With PBE+D3(BJ), we obtain for monoclinic AlB$_2$N$_2$P (Cm) a lowest optical phonon at the zone centre (negative if imaginary) of 176.9 cm⁻¹, a mean electronic relative permittivity of 5.905 and a long-wavelength refractive index (mean over directions) of 2.430.
Calculations on FeSi2 (P4/mmm) (+1.5% uniaxial strain along [100], other dimensions held) with PET-OMat-S (machine-learned potential) yield a lowest optical phonon at the zone centre (negative if imaginary) of 209.9 cm⁻¹.
Calculations on SnSi2 (I-4m2) (+1.6% biaxial strain in the (110) plane, other dimensions held) with r2SCAN yield a lowest optical phonon at the zone centre (negative if imaginary) of 71.28 cm⁻¹.
Calculations on Al2PAs (R3m) with r2SCAN yield a lowest optical phonon at the zone centre (negative if imaginary) of 96.29 cm⁻¹.
Calculations on tetragonal LuRh$_2$As$_2$ (P4/nmm) with MACE-MPA-0 (machine-learned potential) (remark: doubtful: it relaxed to a cell whose proportions differ from the given one's by over 8%) yield a lowest optical phonon at the zone centre (negative if imaginary) of 44.29 cm⁻¹.
Calculations on monoclinic Ga$_5$AlP$_4$As$_2$ (Cm) with PBEsol yield a lowest optical phonon at the zone centre (negative if imaginary) of 70.84 cm⁻¹.
With LDA+U, we obtain for rhombohedral CaPbC$_2$O$_6$ (R$\bar{3}$) a lowest optical phonon at the zone centre (negative if imaginary) of -39.53 cm⁻¹.
Calculations on rhombohedral Ga$_2$Al$_3$As$_4$Sb (R3m) with PBE yield a lowest optical phonon at the zone centre (negative if imaginary) of 41.21 cm⁻¹.